{"formula": "periclase (MgO)", "case": "pair made of Al incorporated on the Mg sublattice and B incorporated on the Mg sublattice (Al_Mg–B_Mg), charge state +1, Cs symmetry", "xc": "HSE06 at r2SCAN's lattice", "average distance between the defect B atom and 3 neighboring O atoms [Å]": 1.533, "average distance between the defect Al atom and 4 neighboring O atoms [Å]": 1.941}
{"formula": "wurtzite BeO", "case": "pair made of B incorporated on the Be sublattice and F incorporated on the O sublattice (B_Be–F_O), charge state +1, Cs symmetry", "xc": "r²SCAN", "average distance between the defect B atom and 3 neighboring O atoms [Å]": 1.505, "average distance between the defect F atom and 3 neighboring Be atoms [Å]": 1.666, "total magnetic moment (spin contribution) [μB]": 1}